Calculated properties

gas-phase dissociation CoCp(thf) → CoCp + THF, thf: tetrahydrofuran / ωB97M-V//ωB97X-D3(BJ) (remark: not checked against measurements) / ΔE<sub>diss</sub>(0 K) 1.05 eV
gas-phase dissociation SiMe3(hfac) → SiMe2(hfac) + CH3, hfac: hexafluoroacetylacetonato / ωB97M-V//ωB97X-D3(BJ) (remark: not checked against measurements) / ΔE<sub>diss</sub>(0 K) 1.53 eV